{"compound": "gas-phase dissociative electron attachment e⁻ + Ru(EtCp)(CO) → Ru(EtCp)⁻ + CO", "method": "ωB97M-V//ωB97X-D3(BJ)", "remark": "not checked against measurements; a ground state's spin is unsure", "thermodynamic energy threshold E_thr at 0 K [eV]": 1.84}
{"compound": "the gas-phase dissociative ionization e⁻ + Ti(OiPr) → Ti + OiPr⁺ (rearranged) + 2 e⁻", "method": "PBE0-D3(BJ)//ωB97X-D3(BJ)", "remark": "not checked against measurements; a ground state's spin is unsure", "thermodynamic energy threshold E_thr at 0 K [eV]": 9.86}
{"compound": "the gas-phase dissociative ionization e⁻ + AlH(OMe)2 → Al(OMe)2 + H⁺ + 2 e⁻", "method": "ωB97M-V//ωB97X-D3(BJ)", "remark": "not checked against measurements", "thermodynamic energy threshold E_thr at 0 K [eV]": 17.21}
{"compound": "the gas-phase dissociative ionization e⁻ + Sb(OH) → Sb + OH⁺ + 2 e⁻", "method": "r2SCAN-D4//ωB97X-D3(BJ)", "remark": "not checked against measurements", "thermodynamic energy threshold E_thr at 0 K [eV]": 16.04}